First-principles data

| crystal | functional | remark | ΔE‡ for passage through the sheet from the physisorption well [eV] |
|---|---|---|---|
| single NO molecule on freestanding graphene with a pore formed by removing one six-carbon ring and capping each of the 6 edge atoms with one H | rev-vdW-DF2 on r²SCAN+rVV10 geometries | r2SCAN+rVV10 missed its lab check on the few such cases measured; a lower site may be missing; partly strain, at r2SCAN+rVV10's lattice constant | 1.39 |